Simulation summary

r²SCAN+rVV10 predicts that a free-standing (001) film of 6 cation layers cut from antipolar orthorhombic (Pbca) HfO2 (indexed on a 10.0 × 5.2 × 5.0 Å cell, bare, doped with 2 Al for Hf and 1 O vacancy per 52 Å² cell, dopants in the second cation layer) (remark: this method missed its lab check; includes a move of the O vacancy to the surface; the doped film is only metastable with the dopants in the middle) has an Al segregation energy ΔE_seg (mid-film reference, negative when energetically preferred) of -0.930 eV per Al.
LDA on r²SCAN+rVV10 geometries predicts that a free-standing (101) film of 6 cation layers cut from tetragonal (P42/nmc) ZrO2 (indexed on a 3.6 × 3.6 × 5.2 Å cell, 1×2 cell, bare, doped with 2 Al for Zr and 1 O vacancy per 91 Å² cell, dopants in the second cation layer) (remark: the same calculation in r2SCAN+rVV10 missed its lab check; includes a move of the O vacancy to the surface) has an Al segregation energy ΔE_seg (mid-film reference, negative when energetically preferred) of -0.479 eV per Al.